Ca2MgF6 [Immm] was studied in PBE+D3(BJ), where its ΔH_f equals -3.9 eV atom⁻¹.

YOI [P4/nmm] was studied in PBE+D3(BJ), where its atomic volume equals 23 Å^3/atom.

Within SevenNet-0+D3(BJ) (machine-learned potential), GeSi₂O₆ [C222, orthorhombic] (at 12 GPa) is found to have an atomic volume of 13 Å^3/atom.

Within PBE0, TiPbBa₂O₆ [Pmm2, orthorhombic] (-3.6% uniaxial strain along [100]) is found to have a calculated E_g of 2.2 eV.

Within PBEsol, MoTiGeSi₃ [C2, monoclinic] (-0.75% biaxial strain in the (001) plane) is found to have an atomic volume of 14 Å^3/atom.

Within PBE, Si2GeSn [P-4m2] (-1.6% uniaxial strain along [110]) is found to have a strain energy of 1.733 meV/atom and a uniaxial normal stress (compression negative) of -1.337 GPa.

Within PBE+D3(BJ), ZrSnS₂Se₂ [P3m1, trigonal] is found to have a DOS within ~0.2 eV of E_F of 0.347 states/eV per atom.

Within PBE, NbHf₅N₆ [C2/m, monoclinic] is found to have a shortest Nb nearest-neighbour distance of 2.290 Å and a distance from Nb to its farthest first-shell neighbor of 2.317 Å.

cubic perovskite calcium hafnate [Pm-3m, cubic] was studied in PBE, where its density equals 6.417 g/cm3, its average nearest-neighbor distance ⟨d_NN⟩ equals 2.220 Å, its cell length a equals 4.101 Å and its mean Hf-site bond distance (CN = 6) equals 2.051 Å.

Within PET-OMAD-S (machine-learned potential), ordered GaP₀.₈As₀.₂ [I-4m2, tetragonal] is found to have an atomic volume of 21 Å^3/atom.

Within PBE+U, FeCdTlF₆ [P-31c, trigonal] is found to have a ΔH_f of -2.4 eV atom⁻¹.

Within rigid-ion Morse (force field), Sr2ZrSnO6 [I4/m] (-2.4% biaxial strain in the (100) plane) is found to have an atomic volume of 13 Å^3/atom.

AlGaNP [P3m1, trigonal] (-1% biaxial strain in the (0001) plane) was studied in PBEsol, where its cell length a equals 3.422 Å, its unit-cell parameter c equals 5.836 Å, its density equals 3.974 g/cm3, its average nearest-neighbor distance ⟨d_NN⟩ equals 2.051 Å, its shortest P nearest-neighbour distance equals 2.229 Å and its distance from P to its farthest first-shell neighbor equals 2.380 Å.

Within SevenNet-l3i5 (machine-learned potential), Al₂LuLaO₆ [P-3m1, trigonal] is found to have a B_0 of 162 GPa.

A 2D slab of bismuth telluroiodide (BiTeI) (+1% biaxial strain in its plane) was studied in r2SCAN, where its strain energy equals 1.081 meV/atom and its average in-plane stress σ_2D (+ tensile, − compressive) equals 0.373 N/m.

Al₃Ga₃In₂N₈ [Pm, monoclinic] was studied in LDA (remark: doubtful: it includes the strain energy of another functional's geometry), where its ΔH_f equals -0.9 eV atom⁻¹.